DFT results

Compound; Case; Method; Remark; Result
borophosphosilicate glass with a 3:2:14 molar ratio of boron to phosphorus to silicon (model composition Si28B6P4O75); reaction Si-O + H2 → Si-H + H-O of one molecule with one Si-O bond, attack at the Si of one SiO4 unit, 1.61 Å bond taken as typical, leaving O shared by 2 Si with a bridging angle of 137°; transition-state theory on r²SCAN+rVV10; "not checked against measurements; the glass is a bond-switching model; may be several orders of magnitude too high; no tunnelling or back reaction"; "log10 of the rate constant in s⁻¹ (once the molecule is beside the bond, 25 °C) -33.9; log10 of the rate per bond in s⁻¹ (in equilibrium with the gas at 1 bar, 25 °C) -40.3"
a-InGaO (In:Ga = 1:5); Ga atom (bonded to 4 O at 1.84 to 1.89 Å) (the lower in coupling of 2 such), defect-free, melt-quenched sample 1; LAK on r²SCAN geometries; "such values missed their lab check; a learned potential made the glass"; quadrupole coupling C_Q of ⁷¹Ga -3.6 MHz